Calculated properties

MgLaAgSi2 (I-4m2) by mBEEF -> enthalpy of formation -0.49 eV/atom
ordered GeSe₀.₂₅Te₀.₇₅ (Cmmm) by LDA -> bulk modulus 60 GPa